According to rVV10, MoS3 in P4/ncc has a highest zone-centre vibration of the computed cell of 532.3 cm⁻¹.

At the DFT-PBEsol level, CuGaW2O8 in C2/c shows a highest zone-centre vibration of the computed cell of 857.9 cm⁻¹.

At the DFT-HSE06 level, FeCoSn4 in I422 (remark: doubtful) shows a highest zone-centre vibration of the computed cell of 185.9 cm⁻¹ and an energy of mixing from FeSn2 and CoSn2 in the I4/mcm structure of -81.71 meV/atom.

At the HSE06+D3(BJ) level, ZrVBr6 in P-31m (at a pressure of 4.5 GPa) shows a highest zone-centre vibration of the computed cell of 307.1 cm⁻¹ and a largest spin moment on one atom of 2.496 μB.